Computed values

formula; space group; system; method; remark; result; experiment
rhombohedral Fe₃MoZr₂; R3̄m; Ti at the Zr position, 1/12 substitution; r2SCAN+rVV10; doubtful: it includes the strain energy of another functional's geometry; substitutional energy 0.22 eV; -
trigonal Co₃Fe₂Ge (101̄0) surface; P3̄m1; 10.3-Å-thick slab; PBEsol; -; E_vac − EF 4.38 eV; -
monoclinic SnGe₁₃C₂; Cm; neutral vacancy on the C sublattice (site 1 of 2), supercell size: 48 atoms, reference: pure elements; PBEsol; -; formation energy E_f -2.60 eV; -
Zr6CO2; P-31m; -; r²SCAN; -; near-Fermi-level density of states (DOS, window half-width ≈ 0.2 eV) 0.780 states/eV per atom; -
ordered inverse spinel zinc orthotitanate; -; Sn at the Zn position (6-fold site), 1/8 substitution; r2SCAN+rVV10; -; "calculated largest spacing between adjacent energy levels near the Fermi level 2.461 eV; calculated HOMO-LUMO energy gap ΔEHL 0.000 eV"; undoped Zn2TiO4 (cubic inverse spinel, Fd-3m): optical gap = 3.44 eV (direct Tauc plot, phase assigned within multiphase powder, diffuse reflectance Tauc plot)
tetragonal CuPd₄; I4/mmm; Zn at the Cu position, 1/5 substitution; r²SCAN; -; substitutional energy -1.24 eV; -
Y2Co4GaGe3; P-4m2; -; optB88-vdW; -; near-Fermi-level density of states (DOS, window half-width ≈ 0.4 eV) 0.781 states/eV per atom; -
monoclinic PdCo₂Fe₂Ni₂; Pm; -; PBEsol; -; "mean nearest-neighbour (NN) distance of cobalt for a coordination number of 12 2.526 Å; mean nearest-neighbour (NN) distance of palladium for a coordination number of 12 2.548 Å"; -
tetragonal OsRbCsO₄ (100) surface; I4̄; 13.2-Å-thick slab; HSE06; -; surface energy γ 0.16 J m⁻²; -
tetragonal Ni₄Sr₃Sb₄; I4̄2m; neutral antisite Ni on the Sb sublattice, supercell size: 33 atoms; HSE06; -; near-Fermi-level density of states (DOS, window half-width ≈ 0.4 eV) 0.439 states/eV per atom; -
3R-TaS2; R3m; -; LDA; -; near-Fermi-level density of states (DOS, window half-width ≈ 0.4 eV) 0.653 states/eV per atom; -
Ir4Co; I4/m; (110) surface, 4.2 Å film; LDA; -; net spin moment 0.22 μ_B/atom; -
trigonal Al₅Ag₃; P3m1; Zn at the Al position (site 6 of 10), 3.33% Zn doping; HSE06; doubtful: differences from other cells or methods may come from unequal k-meshes, smearings or other settings; near-Fermi-level density of states (DOS, window half-width ≈ 0.4 eV) 0.311 states/eV per atom; -
orthorhombic Al₂Ca₃Si₂ (010) surface; Immm; 11.1-Å-thick slab; HSE12; -; E_vac − EF 3.42 eV; -
trigonal NaKRbSb (101̄0) surface; P3̄m1; 14.6-Å-thick slab; PBEsol; -; E_vac − EF 2.44 eV; -
tetragonal WTa₃; P4/mmm; -; MS1; -; near-Fermi-level density of states (DOS, window half-width ≈ 0.4 eV) 1.069 states/eV per atom; -